Simulation summary

GGA-PBEsol gives Ta_Zr in ZrO2 in P42/nmc, tetragonal (1 in every 8 substituted) a total spin magnetic moment of the cell of 0.905 Bohr magnetons and a largest single-site spin moment (m_max) of 0.532 Bohr magnetons.
GGA-PBEsol gives V_Ge (q = 0) (site 1 of 5) in Ge5Si7 in P3m1, trigonal (36-atom supercell) an average nearest-neighbor outward relaxation at the defect site of -0.434 Å and a largest displacement of a host atom of 0.483 Å.
vdW-DF-cx gives Ge_As in Al2SbAs in P-4m2, tetragonal (1 in every 8 substituted) a calculated largest eigenvalue gap in the neighborhood of the Fermi level of 0.739 eV and a calculated E_LUMO − E_HOMO of 0.000 eV.
LDA predicts that the (010) surface of LuTaO4 in Pc (10.1 Å film) has a CBM depth below vacuum of 3.94 eV.
GGA-PBE predicts that a neutral Hf vacancy in HfMoN2 in P-6m2 (32-atom cell) has an electronic density of states near the Fermi level (within about 0.4 eV) of 0.486 states/eV per atom.
MACE-MPA-0 (machine-learned potential) gives Al2AgCo in P4/mmm, tetragonal a modulus of rigidity (Hill average) of 52.48 GPa, a Young's modulus (Voigt–Reuss–Hill average) of 140.0 GPa, a C11 of 216.8 GPa, a C12 of 96.45 GPa, a C13 of 122.7 GPa and a C33 of 155.1 GPa.
WC predicts that the (001) fcc Pb surface (7.4 Å thick layer) (remark: doubtful: it includes the strain energy of another functional's geometry) has a γ_surf of 0.49 J/m^2. Experimentally, Pb (fcc, Fm-3m) has a mean surface energy of 0.56 J/m².
GGA-PBE gives the (100) Hf2LaKO6 surface in Imm2, orthorhombic (11.7 Å thick layer) a γ_surf of 0.96 J/m^2.